Calculated properties

compound  symmetry  method  result
monoclinic Ti4TaIn  #12  DFT (r2SCAN)  bare plasma frequency ωpl 2.38 eV; root mean square (RMS) electron velocity on the Fermi surface 1.96 ×10⁵ m/s; ρ·λ 18.2 ×10⁻¹⁶ Ω m²; ħω_p,min 1.91 eV; maximum plasma energy ħω_p 2.92 eV; figure of merit ρλ along the optimal transport axis 12.6 ×10⁻¹⁶ Ω m²
MgRhIrGe  F-43m  DFT (r2SCAN)  bare plasma frequency ωpl 3.91 eV; root mean square (RMS) electron velocity on the Fermi surface 4.53 ×10⁵ m/s; ρ·λ 18.8 ×10⁻¹⁶ Ω m²